First-principles data

r2SCAN+rVV10 run on clean (0001) facet of Ru, H2O adsorbed on a full inhibitor layer of butylphosphonic acid (bound by BuPO3H2 → PC4H10O3* + ½ H2; 5.7 per nm²), A = 1.57 nm² per cell (remark: includes a rearrangement of the surface) finished: shortest distance from the molecule's O to the surface's Ru = 2.19 Å, shortest distance from the molecule's O to the surface's H = 1.51 Å, shortest distance from the molecule's H to the surface's O = 1.52 Å, elongation of the molecule's most stretched O-H bond on adsorption = 6 %, net Bader charge of the adsorbed molecule = 0.05 e
LAK on r2SCAN geometries run on low-density a-InGaZnO4 (ρ = 5.24 g/cm³), O atom (bonded to 1 In and 2 Ga at 1.82 to 2.29 Å), defect-free quenched configuration #3 (remark: such values missed their lab check; a learned potential made the glass) finished: quadrupole coupling C_Q of ¹⁷O = 4.28 MHz
r2SCAN+rVV10 run on a free-standing (100) film of 7 cation layers cut from polar orthorhombic (Pca21) HfO2, polar axis c, bare (remark: not checked against measurements) finished: effective coordination number in cation layer 1 (counted from the surface, mean of both faces) = 4.9, effective coordination number in cation layer 2 (counted from the surface, mean of both faces) = 6.2, effective coordination number in cation layer 3 (counted from the surface, mean of both faces) = 6.6, effective coordination number in cation layer 4 (counted from the surface, mean of both faces) = 6.7
GGA-PBEsol run on Rh6 adsorbed on CH3-terminated α-cristobalite SiO2(101) (4.9 Si-CH3/nm²), putative global minimum, unreacted with the surface (remark: the same calculation in r2SCAN+rVV10 missed its lab check; rests on an intact structure that is metastable against reacting with the surface) finished: energy per atom relative to the bulk metal = 2.78 eV, binding energy per atom against free atoms (positive if bound) = 3.89 eV, energy to split into adsorbed clusters of 4 and 2 atoms = 3.26 eV, energy to split into adsorbed clusters of 3 and 3 atoms = 4.92 eV